{"formula": "fluorinated (-111) facet of m-ZrO2 carrying 18.0 F per square nanometre", "case": "reaction Zr* + pyridine(g) → Zr(py)* (py = pyridine) at a top Zr atom (originally bonded to 6 F; already out on the surface, 6.4 Å from its lattice site), in a rebuilt form of the surface, 1.33 nm² cell", "xc": "rev-vdW-DF2//r²SCAN+rVV10", "remark": "not checked against measurements; includes a rearrangement of the surface; the surface has many rebuilt forms, and lower ones may exist; the surface is metastable, as it has a lower form", "reaction energy of ligand uptake [eV]": -1.50}